DFT results

| formula | system | method | remark | result |
|---|---|---|---|---|
| methylated amorphous SiO2 (a model of SiOCH), with 2.8 Si-CH3 and 1.4 OH per nm² | reaction [C4H11O3Si]* + Ru(tmm)(CO)3 → [C4H11O3Si]Ru(tmm)(CO)2* + CO (Ru(tmm)(CO)3 = tricarbonyl(trimethylenemethane)ruthenium) at a full inhibitor layer of butyltrihydroxysilane (bound by Si(nBu)(OH)3 → SiC4H11O3* + H*; 2.8 per nm²), 1.45 nm² cell, gas at 10 Pa | transition-state theory on ωB97M-V//r²SCAN+rVV10 | not checked against measurements; an unconfirmed saddle; one patch of a glass that a learned potential made; the slab may have a lower form; with estimated vibrations | Arrhenius activation energy of the reaction from the adsorbed state at 250 °C 1.77 eV; log10 k$_{fwd}$ (k$_{fwd}$ in s⁻¹, adsorbed reactant) at 250 °C -4.0; common logarithm of the rate coefficient for the reverse process (per second) at 250 °C 7.0; log10 of the reaction probability at 250 °C -16.1 |
| amorphous Al2O3 with 7.2 OH per nm² | reaction Mo(CO)6 → Mo(CO)5* + CO at a full inhibitor layer of 1,2,4-triazole (bound by triazole + OH* → C2H2N3* + H2O; 2.7 per nm²), less one molecule per cell,, 1.11 nm² cell, gas at 10 Pa | transition-state theory on ωB97M-V//r²SCAN+rVV10 | not checked against measurements; one patch of a glass that a learned potential made; the slab has a lower form; with estimated vibrations | Arrhenius activation energy of the reaction from the adsorbed state at 250 °C 1.31 eV; log10 k$_{fwd}$ (k$_{fwd}$ in s⁻¹, adsorbed reactant) at 250 °C -0.3; common logarithm of the rate coefficient for the reverse process (per second) at 250 °C 5.7; log10 of the reaction probability at 250 °C -11.2 |
| non-crystalline Si$_{3}$N$_{4}$ with 4.3 surface NH$_{2}$ and 4.3 surface NH per square nanometer | reaction NH2* + FC6H4NH2 → C6H5FN* + NH3, in-plane cell area 1.16 nm², pressure of the gas 10 Pa | transition-state theory on optB88-vdW//r²SCAN+rVV10 | r2SCAN+rVV10 missed its lab check on sticking probabilities; its edge-sharing tetrahedra may be unusually reactive; one patch of a glass that a learned potential made; the adsorbed and transition states count from slightly different forms of the surface; the slab has a lower form; with estimated vibrations | Arrhenius activation energy of the reaction from the adsorbed state at 250 °C 1.70 eV; log10 k$_{fwd}$ (k$_{fwd}$ in s⁻¹, adsorbed reactant) at 250 °C -4.5 |
| clean Ru(0001) surface | reaction HfCp(NMe2)3 → C11H22HfN3* + H* (by C-H scission; HfCp(NMe2)3 = (cyclopentadienyl)tris(dimethylamido)hafnium) at a full inhibitor layer of butanethiol (bound by BuSH → C4H9S* + ½ H2; 5.7 per nm²), in-plane cell area 1.57 nm², pressure of the gas 10 Pa | transition-state theory on rev-vdW-DF2//r²SCAN+rVV10 | not checked against measurements; a surface atom is drawn up, over an unknown barrier; from a constrained structure, not a true saddle; the inhibitors move aside, over an unknown barrier; with estimated vibrations | Arrhenius activation energy of the reaction from the adsorbed state at 250 °C 6.12 eV; log10 k$_{fwd}$ (k$_{fwd}$ in s⁻¹, adsorbed reactant) at 250 °C -50.6; log10 of the reaction probability at 250 °C -65.1 |